First-principles data

[LDA] B1-phase Al0.75Sc0.25N with Y occupying 4.17% of cation sites, stress-free, one quasi-random Al34Sc12Y2N48 cell (remark: the same calculation in HSE06 missed its lab check): calculated Eg (counting any defect levels) = 1.23 eV
[HSE06 on r2SCAN+rVV10 geometries] h-BN-like GaN with 33.3% In substitution on the cation sublattice, layers constrained to be planar, clamped to the wurtzite phase's (0001) plane at 0% biaxial strain, one quasi-random Ga32In16N48 cell (remark: this method missed its lab check): calculated Eg (counting any defect levels) = 2.41 eV